First-principles data

Task: estimate the DFT-r2SCAN result for In at the Σ13 (510)[001] symmetric tilt grain boundary in bcc Mo (most stable solute configuration, Γ = 1/0.76 atoms/nm²).
Answer: closest In-Mo separation at the solute atom 2.98 angstrom, Q_Bader(In solute) 0.01 e and Voronoi volume of the In solute 20.1 Å³